Calculated properties

At the r²SCAN+D3(BJ) level, rock-salt LiF shows an energy of formation of -3.18 eV/atom. As measured, it has a formation enthalpy of -612.1 kJ/mol (cubic, 298 K). According to BLYP, rhombohedral Hg$_{2}$SSe [R-3m, no. 166] (remark: doubtful: it includes the strain energy of another functional's geometry) has an energy of formation of -0.15 eV/atom.